DFT results

Q: What does r2SCAN on r2SCAN+rVV10 geometries give for a surface Ir atom (bonded to 9 Ir, and to O of the adsorbate; 1.2 Å below the adsorbate-free surface's top heavy atom) beside intact adsorbed iPrOH on p(2×2)-O/Ir(111) (0.25 ML, fcc hollow) (surface coverage 0.98 nm⁻²)?
A: The Bader charge of Ir (ground state) is 0.14 e and the Bader charge of Ir (with the core hole, counting its charge) is -0.03 e.

Q: What does r2SCAN ΔSCF give for a defect pair of the O vacancy and a F substitutional on O (V_O–F_O) in monoclinic hafnia (space group P2₁/c) (charge -1, on the O site with 4 Hf at 2.14 to 2.25 Å and the O site with 3 Hf at 2.04 to 2.14 Å, atom: F with 3 Hf at 2.11 to 2.25 Å and 4 O at 2.52 to 2.73 Å, part of the defect) (remark: such values missed their lab check, which had only other elements)?
A: The core-level F 1s binding-energy shift (relative to F on O's site at charge +1) is -0.77 eV, the initial-state part of the F 1s shift (relative to F on O's site at charge +1) is -0.62 eV and the final-state (screening) part of the F 1s shift (relative to F on O's site at charge +1) is -0.15 eV.

Task: estimate the r2SCAN on r2SCAN+rVV10 geometries result for a surface Mo atom (bonded to 2 O and 10 Mo, and to O and C of the adsorbate; 1.1 Å below the adsorbate-free surface's top heavy atom) beside reacted tricarbonyl(2,3-dimethylbutadiene)ruthenium (split into C8H10O2Ru (on Mo and O) and CO (on Mo)) on O-covered Mo(110) (0.50 ML, threefold sites, 2×1) (surface coverage 0.89 nm⁻²) (remark: other products may be lower).
Answer: Bader charge of Mo (ground state) 0.81 e and Bader charge of Mo (with the core hole, counting its charge) 0.35 e

Task: estimate the r²SCAN result for an O atom (bonded to 1 In, 1 Ga and 1 Zn; 3.97 Å from the defect) at an O vacancy (charge +2; the missing O was bonded to 1 In, 1 Ga and 1 Zn; nearest metals Zn at 1.7 Å, In at 2.1 Å, Ga at 2.9 Å, Zn at 3.2 Å and Zn at 3.5 Å) in amorphous InGaZnO₄ cooled from the melt at 270 K/ps (remark: such values missed their lab check; a learned potential made the glass; includes a lasting rearrangement of the glass).
Answer: quadrupole coupling C_Q of ¹⁷O 5.14 MHz and field-gradient asymmetry η 0.58

Task: estimate the HSE06+D3(BJ)//r2SCAN+rVV10 result for molybdenum cluster containing 6 atoms on alpha-cristobalite SiO₂(101), single silanol density 4.9 per nm² (lowest-energy isomer identified, without surface reaction) (remark: the same calculation in r2SCAN+rVV10 missed its lab check; may include a change of the surface itself; rests on an intact structure that is metastable against reacting with the surface).
Answer: binding energy per atom against free atoms (positive if bound) 2.78 eV and energy to split into adsorbed clusters of 4 and 2 atoms 3.80 eV

Task: estimate the scalar-relativistic r2SCAN result for the isolated neutral Fe–Ba diatomic system (in the lowest electronic state located).
Answer: highest occupied orbital energy (1.3 Å apart) -3.54 eV, highest occupied orbital energy (1.4 Å apart) -2.89 eV, highest occupied orbital energy (1.5 Å apart) -2.44 eV, highest occupied orbital energy (1.6 Å apart) -2.13 eV, highest occupied orbital energy (1.8 Å apart) -2.94 eV and highest occupied orbital energy (2 Å apart) -2.92 eV

Task: estimate the LAK on r2SCAN geometries result for an O atom (neighbours Ga at 1.96 Å (which has 3 O), Zn at 1.97 Å (4 O), Ga at 2.03 Å (5 O), In at 2.19 Å (5 O); 2.45 Å from the defect) at an O vacancy (charge +1; the missing O was bonded to 1 In and 2 Ga; nearest metals Ga at 1.8 Å, In at 2.3 Å, Ga at 2.6 Å, Ga at 3.4 Å and Ga at 3.8 Å) in amorphous multicomponent oxide with In, Ga and Zn cations in a mole ratio of 2:3:1 (remark: a learned potential made the glass; this form is never the stable one in HSE06).
Answer: net s spin on the atom (in its PAW sphere) 0.016 electrons and net p spin on the atom (in its PAW sphere) 0.070 electrons

Q: What does HSE06-D3(BJ)//r2SCAN+rVV10 give for the reaction SiH2CH3* → SiH2* + CH3* (decomposition of an adsorbed fragment; the group's CH3 moves to a surface Si atom that is bonded to its site, and its Si atom bonds to a surface Si atom that is bonded to its site) at neighbouring atoms of two dimers in one row (Si-SiH2CH3 and Si-H) on otherwise bare Si(001)-(2×1) (lateral cell area of 2.36 nm²) (remark: not checked against measurements; a bare dimer is flat rather than buckled in some state)?
A: The reaction energy is -0.20 eV and the reaction energy (to the product, at the best site found) is -0.85 eV.

Task: estimate the ωB97M-V//ωB97X-D3(BJ) result for the gas-phase dissociation InMe2(CH2tBu)⁻ → InMe(CH2tBu) + CH3⁻ (remark: not checked against measurements).
Answer: dissociation energy at 0 K 2.98 eV

Task: estimate the RPBE//r2SCAN+rVV10 result for H2O adsorbed on a full inhibitor layer of butylphosphonic acid (bound by BuPO3H2 → PC4H10O3* + ½ H2; 5.4 per nm²) on clean Cu(111) surface (slab cell with a surface area of 1.48 nm²) (remark: r2SCAN+rVV10 missed its lab check on layers' densities and losses; includes a rearrangement of the surface).
Answer: molecular adsorption energy (negative if bound) 1.01 eV

Q: What does ωB97M-V//ωB97X-D3(BJ) give for the gas-phase dissociation TaCl5(SMe2) → TaCl5 + Me2S (remark: not checked against measurements)?
A: The bond dissociation energy at 0 K is 0.95 eV.

Task: estimate the r²SCAN result for B19 MoRh (r2SCAN-relaxed structure, b < a < c) (remark: the lattice has imaginary phonons at 295 K in one or more functionals).
Answer: ballistic conductance per area (across the (111) plane) 1.26 ×10¹⁵ S/m²

Q: What does PBE0-D3(BJ) on r2SCAN+rVV10 geometries give for the reaction Si-N + NH3 → Si-NH2 + H-N of one molecule with one Si-N bond in amorphous SiOCN with 11% H (modelled as Si40O40N18C10H14) (at one 1.75 Å bond picked for a low transition state and for a low product, with the attacked Si bonded to 2 O and 2 N, and the leaving N to 3 Si at angles of 125° and 126° to the bond) (remark: not checked against measurements; the glass is a bond-switching model)?
A: The energy of the molecule beside the bond before it reacts (relative to the free gas and the empty glass) is -0.66 eV.

Q: What does LAK ΔSCF on r2SCAN geometries give for the nearest metal to an H on metal at interstitial H (charge -1) in amorphous In-Ga-O with In:Ga = 1:1 (remark: not checked against measurements; a learned potential made the glass; without the cell's charged background, about 0.2 eV higher per unit of positive charge; some sites include a lasting rearrangement of the glass; most sites probably have a lower form)?
A: The core-level Ga 2p binding-energy shift (relative to its element's mean in the defect-free film, mean over 10 sites where that is Ga) is -0.32 eV, the core-level Ga 2p binding-energy shift (relative to its element's mean in the defect-free film, lowest of 10 sites where that is Ga) is -0.63 eV, the core-level Ga 2p binding-energy shift (relative to its element's mean in the defect-free film, highest of 10 sites where that is Ga) is -0.07 eV, the core-level Ga 2p binding-energy shift (relative to its element's mean in the defect-free film, mean over the 4 sites where it's bonded to 3 O and 1 H) is -0.23 eV, the core-level Ga 2p binding-energy shift (relative to its element's mean in the defect-free film, mean over the 5 sites where it's bonded to 4 O and 1 H) is -0.38 eV and the core-level In 3d binding-energy shift (relative to its element's mean in the defect-free film, mean over 6 sites where that is In) is -0.25 eV.

Task: estimate the RPBE on r2SCAN geometries result for one impact of a neutral 14.3 eV Xe atom on bare Pt(111) (incident at 45° from the normal, on a line that passes 1.37 Å from Pt at the top and 0.74 Å from Pt at the top, slab at 0 K, at the moment of the greatest force on the projectile) (remark: not checked against measurements; one trajectory, not a mean).
Answer: potential energy (relative to the slab at rest and the projectile far away) 5.96 eV

Q: What does transition-state theory on HSE06-D3(BJ)//r2SCAN+rVV10 with a CCSD(T) cluster correction give for the reaction N-SiH2I* + H → N-SiH2* + HI (ligand's removal by a hydrogen atom; following N-H* + SiH2I2 → N-SiH2I* + HI; the grafted Si is bonded to one NH of the surface) on (0001) surface of β-Si₃N₄ covered with NH₂ (6.0 nm⁻²) and NH (6.0 nm⁻²) (lateral cell size 1.50 nm²) (remark: not checked against measurements; the products lie above the transition state; the saddle may be that of another motion)?
A: The log10 of the rate of crossing the barrier in s⁻¹ (from the gas at 1 Torr, per free site, 100 °C) is 3.9, the log10 of the rate of crossing the barrier in s⁻¹ (from the gas at 1 Torr, per free site, 200 °C) is 4.4, the log10 of the rate of crossing the barrier in s⁻¹ (from the gas at 1 Torr, per free site, 300 °C) is 4.7 and the log10 of the rate of crossing the barrier in s⁻¹ (from the gas at 1 Torr, per free site, 400 °C) is 5.0.

Task: estimate the RPBE ΔSCF on r2SCAN+rVV10 geometries result for a Ta atom (in C8H24N4Ta; bonded to 4 N, and to 3 Ru of the surface) of the adsorbed product of the step Ta(NMe2)5 → Ta(NMe2)4* + NMe2* on clean Ru(0001) surface (surface coverage 0.99 nm⁻²) (remark: not checked against measurements; the product may have lower forms; less sure for a transition metal in a compound).
Answer: core-level Ta 4f7/2 binding-energy shift (relative to Ta bonded to 5 N in gaseous Ta(NMe2)5, after adding the adsorbate-free surface's work function) -0.38 eV

Task: estimate the r2SCAN on r2SCAN+rVV10 geometries result for an unsupported (100) nanosheet comprising 6 cationic layers of antipolar Pbca-Hf₀.₅Zr₀.₅O₂ (indices for lattice parameters 10.0, 5.2 and 5.1 Å, cation planes alternately Hf and Zr, 2×1 slab, pristine surfaces) (remark: not checked against measurements).
Answer: surface energy (mean of both faces) 1.8 J/m2, energy relative to the bulk monoclinic (P21/c) phase 542.4 meV per cation, energy of the crystal that it was cut from relative to the bulk monoclinic (P21/c) phase 40.9 meV per cation and magnitude of the difference between its faces' vacuum levels 0.00 eV

Task: estimate the ωB97M-V//ωB97X-D3(BJ) result for the gas-phase dissociation Mn(CO)3⁺ → Mn(CO)2 + CO⁺ (remark: not checked against measurements).
Answer: dissociation energy at 0 K 8.87 eV

Q: What does HSE give for Br on Se's site in free-standing monolayer 1T-PtSe2 (remark: such sites, shapes and spins missed their lab check)?
A: The net spin moment (charge +1) is 0.0 μB, the distance from the Br atom to its nearest neighbour, Pt (charge +1) is 2.63 Å, the Bader charge of the Br atom (charge +1) is -0.22 e, the net spin moment (charge 0) is 1 μB, the distance from the Br atom to its nearest neighbour, Pt (charge 0) is 2.58 Å and the Bader charge of the Br atom (charge 0) is -0.27 e.

Q: What does rev-vdW-DF2 give for the reaction Ta(N(CH3)2)5(g) + 3/2 [Al(N(CH3)2)3]2(g) → Al3Ta(s) + 9/2 HN(CH3)2(g) + 19/2 CH3NCH2(g) + 5/2 H2(g) (remark: this method missed its lab check, putting depositions too far uphill)?
A: The electronic reaction energy is 16.18 eV, the reaction free energy with each gas at 1 bar (200 °C) is 3.93 eV, the reaction free energy with each gas at 1 bar (300 °C) is 1.67 eV and the reaction free energy with each gas at 1 bar (400 °C) is -0.58 eV.

Task: estimate the optB88-vdW on rev-vdW-DF2 geometries result for an ordered monolayer of the amine C18H39N (R-NH2 → RNH2*, R = octadecyl) on clean (100) facet of TiN (surface density 3.2 molecules per nm², 2 in each cell) (remark: this kind of calculation missed its lab check; such changes were mostly too negative; noisy by about 0.05 eV).
Answer: change in work function on coating -1.57 eV

Q: What does HSE06 ΔSCF on r2SCAN+rVV10 geometries give for a C atom (in C3H8HfN; bonded to 2 H, N and C) of the adsorbed product of the step O-H* + (O)2Hf(NEtMe)2* → (O)3Hf(NEtMe)* + HNEtMe (earlier: Hf(NEtMe)4 binds at O-H and loses NEtMe as HNEtMe, then the grafted group loses NEtMe as HNEtMe to another O-H) on hydroxyl-terminated α-Al₂O₃(0001) at a bridging OH coverage of 15.3 nm⁻² (surface coverage 0.73 nm⁻²) (remark: not checked against measurements; the product may have lower forms)?
A: The core-level C 1s binding-energy shift (relative to C bonded to 2 H, N and C in gaseous Hf(NEtMe)4) is -1.00 eV.